With HSE06+SOC, we obtain for the AlP0.5As0.5–Ga0.6875Al0.3125P heterointerface (substrate: GaP(001)) a conduction band step from AlP0.5As0.5 to Ga0.6875Al0.3125P of 0.373 eV, a valence band step from Ga0.6875Al0.3125P to AlP0.5As0.5 of -0.007 eV, a computed energy gap of AlP0.5As0.5 of 1.852 eV and a computed energy gap of Ga0.6875Al0.3125P of 2.218 eV.
With HSE06+SOC, we obtain for the Ga0.1875Al0.8125P–gallium phosphide heterointerface (substrate: Al0.375Ga0.625P(001)) a conduction band step from Ga0.1875Al0.8125P to GaP of 0.460 eV, a valence band step from GaP to Ga0.1875Al0.8125P of -0.497 eV, a computed energy gap of Ga0.1875Al0.8125P of 2.227 eV and a computed energy gap of GaP of 2.190 eV.
With HSE06+SOC, we obtain for the In0.1875Al0.5625Ga0.25As–Al0.3125In0.6875P heterointerface (substrate: Al0.3125In0.6875P(001)) a conduction band step from In0.1875Al0.5625Ga0.25As to Al0.3125In0.6875P of -0.016 eV, a valence band step from Al0.3125In0.6875P to In0.1875Al0.5625Ga0.25As of 0.327 eV, a computed energy gap of In0.1875Al0.5625Ga0.25As of 1.790 eV and a computed energy gap of Al0.3125In0.6875P of 2.101 eV.
Calculations on the β-Ga0.5Al1.5O3–β-Ga0.75Al1.25O3 heterointerface (substrate: β-Ga0.5Al1.5O3(−201)) with a dielectric-dependent hybrid+SOC yield a conduction band step from β-Ga0.5Al1.5O3 to β-Ga0.75Al1.25O3 of -0.191 eV, a computed energy gap of β-Ga0.5Al1.5O3 of 7.043 eV and a computed energy gap of β-Ga0.75Al1.25O3 of 6.748 eV.
Calculations on the aluminum antimonide–In0.6875Al0.3125P0.5Sb0.5 heterointerface (substrate: Al0.125Ga0.875Sb(001)) with HSE06+SOC yield a conduction band step from AlSb to In0.6875Al0.3125P0.5Sb0.5 of -0.539 eV, a valence band step from In0.6875Al0.3125P0.5Sb0.5 to AlSb of 0.116 eV, a computed energy gap of AlSb of 1.467 eV and a computed energy gap of In0.6875Al0.3125P0.5Sb0.5 of 1.044 eV.
With HSE06+SOC, we obtain for the Zn0.3125Cd0.6875S0.6875Te0.3125–Hg0.1875Zn0.8125Se0.8125Te0.1875 heterointerface (substrate: InP(001)) a conduction band step from Zn0.3125Cd0.6875S0.6875Te0.3125 to Hg0.1875Zn0.8125Se0.8125Te0.1875 of 0.011 eV, a valence band step from Hg0.1875Zn0.8125Se0.8125Te0.1875 to Zn0.3125Cd0.6875S0.6875Te0.3125 of -0.001 eV, a computed energy gap of Zn0.3125Cd0.6875S0.6875Te0.3125 of 1.421 eV and a computed energy gap of Hg0.1875Zn0.8125Se0.8125Te0.1875 of 1.430 eV.
With a dielectric-dependent hybrid+SOC, we obtain for the Bi0.5Y0.5LuO3–SrSn0.75Hf0.25O3 heterointerface (substrate: Bi0.5Y0.5LuO3(001)) (remark: this method failed a lab check: barrier for electrons) a conduction band step from Bi0.5Y0.5LuO3 to SrSn0.75Hf0.25O3 of -0.539 eV.
With HSE06+SOC, we obtain for the In0.25Al0.0625Ga0.6875As0.5P0.5–AlP0.0625As0.9375 heterointerface (substrate: GaAs(001)) a conduction band step from In0.25Al0.0625Ga0.6875As0.5P0.5 to AlP0.0625As0.9375 of -0.013 eV, a valence band step from AlP0.0625As0.9375 to In0.25Al0.0625Ga0.6875As0.5P0.5 of 0.371 eV, a computed energy gap of In0.25Al0.0625Ga0.6875As0.5P0.5 of 1.629 eV and a computed energy gap of AlP0.0625As0.9375 of 1.987 eV.
Calculations on the β-Al0.25In0.25Ga1.5O3–β-In0.5Al1.5O3 heterointerface (substrate: β-Al0.25In0.25Ga1.5O3(−201)) with a dielectric-dependent hybrid+SOC yield a conduction band step from β-Al0.25In0.25Ga1.5O3 to β-In0.5Al1.5O3 of 0.912 eV, a computed energy gap of β-Al0.25In0.25Ga1.5O3 of 4.949 eV and a computed energy gap of β-In0.5Al1.5O3 of 6.077 eV.
Calculations on CdTe/Hg0.25Cd0.625Mg0.125Te on CdTe(001) with HSE06+SOC yield a conduction band step from CdTe to Hg0.25Cd0.625Mg0.125Te of -0.240 eV, a valence band step from Hg0.25Cd0.625Mg0.125Te to CdTe of -0.052 eV, a computed energy gap of CdTe of 1.266 eV and a computed energy gap of Hg0.25Cd0.625Mg0.125Te of 0.974 eV.
With a dielectric-dependent hybrid+SOC, we obtain for BiScO3/KNbO3 on GdScO3(001) (remark: this method failed a lab check: barrier for electrons) a conduction band step from BiScO3 to KNbO3 of -1.355 eV.
With HSE06+SOC, we obtain for the In0.1875Al0.25Ga0.5625As–In0.1875Al0.625Ga0.1875P heterointerface (substrate: GaAs(001)) a conduction band step from In0.1875Al0.25Ga0.5625As to In0.1875Al0.625Ga0.1875P of -0.118 eV, a valence band step from In0.1875Al0.625Ga0.1875P to In0.1875Al0.25Ga0.5625As of 0.690 eV, a computed energy gap of In0.1875Al0.25Ga0.5625As of 1.429 eV and a computed energy gap of In0.1875Al0.625Ga0.1875P of 2.001 eV.
With HSE06+SOC, we obtain for the Ga0.625In0.375As–In0.5Al0.375Ga0.125As heterointerface (substrate: InP(001)) a conduction band step from Ga0.625In0.375As to In0.5Al0.375Ga0.125As of 0.347 eV, a valence band step from In0.5Al0.375Ga0.125As to Ga0.625In0.375As of 0.245 eV, a computed energy gap of Ga0.625In0.375As of 0.602 eV and a computed energy gap of In0.5Al0.375Ga0.125As of 1.194 eV.
With HSE06+SOC, we obtain for Al0.625Ga0.375As0.8125P0.1875/Al0.375Ga0.625As on GaAs(110) a conduction band step from Al0.625Ga0.375As0.8125P0.1875 to Al0.375Ga0.625As of 0.073 eV, a valence band step from Al0.375Ga0.625As to Al0.625Ga0.375As0.8125P0.1875 of -0.218 eV, a computed energy gap of Al0.625Ga0.375As0.8125P0.1875 of 1.955 eV and a computed energy gap of Al0.375Ga0.625As of 1.811 eV.
Calculations on the Al0.8125In0.1875N–aluminum nitride heterointerface (substrate: AlN(0001)) with HSE06+SOC yield a conduction band step from Al0.8125In0.1875N to AlN of 1.285 eV, a computed energy gap of Al0.8125In0.1875N of 3.609 eV and a computed energy gap of AlN of 5.636 eV.
With HSE06+SOC, we obtain for the GaSb0.125As0.875–Ga0.5Al0.5As heterointerface (substrate: GaAs(001)) a conduction band step from GaSb0.125As0.875 to Ga0.5Al0.5As of 0.394 eV, a valence band step from Ga0.5Al0.5As to GaSb0.125As0.875 of 0.506 eV, a computed energy gap of GaSb0.125As0.875 of 1.057 eV and a computed energy gap of Ga0.5Al0.5As of 1.956 eV.
With HSE06+SOC, we obtain for the In0.1875Ga0.8125As0.1875Sb0.8125–indium arsenide heterointerface (substrate: InAs(001)) a conduction band step from In0.1875Ga0.8125As0.1875Sb0.8125 to InAs of -0.601 eV, a valence band step from InAs to In0.1875Ga0.8125As0.1875Sb0.8125 of 0.538 eV, a computed energy gap of In0.1875Ga0.8125As0.1875Sb0.8125 of 0.363 eV and a computed energy gap of InAs of 0.300 eV.
Calculations on the AlSb0.8125P0.1875–indium arsenide heterointerface (substrate: InAs(001)) with HSE06+SOC yield a conduction band step from AlSb0.8125P0.1875 to InAs of -1.156 eV, a valence band step from InAs to AlSb0.8125P0.1875 of 0.116 eV, a computed energy gap of AlSb0.8125P0.1875 of 1.340 eV and a computed energy gap of InAs of 0.300 eV.
With HSE06+SOC, we obtain for the Ga0.625In0.375As–In0.5Ga0.5As0.875P0.125 heterointerface (substrate: AlAs0.875Sb0.125(110)) a conduction band step from Ga0.625In0.375As to In0.5Ga0.5As0.875P0.125 of 0.048 eV, a valence band step from In0.5Ga0.5As0.875P0.125 to Ga0.625In0.375As of 0.032 eV, a computed energy gap of Ga0.625In0.375As of 0.830 eV and a computed energy gap of In0.5Ga0.5As0.875P0.125 of 0.909 eV.
Calculations on the Ga0.25In0.75As–Al0.125In0.875As heterointerface (substrate: GaSb(001)) with HSE06+SOC yield a conduction band step from Ga0.25In0.75As to Al0.125In0.875As of 0.156 eV, a valence band step from Al0.125In0.875As to Ga0.25In0.75As of 0.098 eV, a computed energy gap of Ga0.25In0.75As of 0.194 eV and a computed energy gap of Al0.125In0.875As of 0.448 eV.
With HSE06+SOC, we obtain for the Al0.8125In0.1875As–Ga0.3125Al0.6875As heterointerface (substrate: GaAs(001)) a conduction band step from Al0.8125In0.1875As to Ga0.3125Al0.6875As of 0.115 eV, a valence band step from Ga0.3125Al0.6875As to Al0.8125In0.1875As of -0.009 eV, a computed energy gap of Al0.8125In0.1875As of 1.848 eV and a computed energy gap of Ga0.3125Al0.6875As of 1.954 eV.
With HSE06+SOC, we obtain for Hg0.125Zn0.5Mg0.375S0.6875Se0.3125/ZnS0.125Se0.875 on GaAs(001) a conduction band step from Hg0.125Zn0.5Mg0.375S0.6875Se0.3125 to ZnS0.125Se0.875 of 0.249 eV, a valence band step from ZnS0.125Se0.875 to Hg0.125Zn0.5Mg0.375S0.6875Se0.3125 of -0.527 eV, a computed energy gap of Hg0.125Zn0.5Mg0.375S0.6875Se0.3125 of 2.640 eV and a computed energy gap of ZnS0.125Se0.875 of 2.362 eV.
Calculations on the Al0.375Ga0.625As0.375Sb0.625–Al0.0625Ga0.9375As0.25Sb0.75 heterointerface (substrate: InP(001)) with HSE06+SOC yield a conduction band step from Al0.375Ga0.625As0.375Sb0.625 to Al0.0625Ga0.9375As0.25Sb0.75 of -0.199 eV, a valence band step from Al0.0625Ga0.9375As0.25Sb0.75 to Al0.375Ga0.625As0.375Sb0.625 of -0.265 eV, a computed energy gap of Al0.375Ga0.625As0.375Sb0.625 of 1.163 eV and a computed energy gap of Al0.0625Ga0.9375As0.25Sb0.75 of 0.699 eV.
Calculations on the Al0.5In0.5As–Al0.375In0.625As heterointerface (substrate: InP(001)) with HSE06+SOC yield a conduction band step from Al0.5In0.5As to Al0.375In0.625As of -0.177 eV, a valence band step from Al0.375In0.625As to Al0.5In0.5As of -0.104 eV, a computed energy gap of Al0.5In0.5As of 1.429 eV and a computed energy gap of Al0.375In0.625As of 1.149 eV.